Computed values

Task: estimate the DFT (r2SCAN) result for Ga4AsP3 in P-43m (at 300 K).
Answer: lattice thermal conductivity 50 W/mK, isotopically pure κph 52 W/mK, phonon thermal conductivity for a grain size of 100 nm 14 W/mK, thermal diffusivity α (lattice only) 29 mm²/s, CV per unit volume 1.76 MJ/(m³ K) and heat-capacity-weighted anharmonic linewidth-to-frequency ratio in percent 0.50

Q: What does r2SCAN+rVV10 give for DyCsS2 in #166 (for T = 600 K)?
A: The lattice thermal conductivity is 1.8 W/mK, the isotopically pure κph is 1.8 W/mK, the phonon thermal conductivity for a grain size of 100 nm is 1.5 W/mK, the thermal diffusivity α (lattice only) is 1.3 mm²/s, the CV per unit volume is 1.43 MJ/(m³ K) and the heat-capacity-weighted anharmonic linewidth-to-frequency ratio in percent is 4.0.